Simulation summary

formula; symmetry; case; functional; bulk modulus B_0 [GPa]
Ni4Bi3Sb; P-3m1; P-3m1 order with 50% unlike pairs; MACE-MPA-0 (machine-learned potential); 92